GGA-PBE predicts that stannite-type Cu₂HgSiTe₄ (ε_[110] = -0.75%, uniaxial) has a V/N of 28.9 Å³ per atom.
LAK gives rhombohedral Zr₃Si₃N₈ (R3) an orientationally averaged effective hole mass (harmonic average) of 2.009 m_e.